- quartz (SiO₂) in P3₂21, #154, Cuᵢ–Al_Si, charge +1, C1 symmetry, local vibrational mode: the highest of 2, mostly of atoms other than the defect's Al, in a phonon gap: RPBE at r2SCAN's lattice (remark: its lab check passed, but had no case like this) mode frequency (harmonic) 916 cm^-1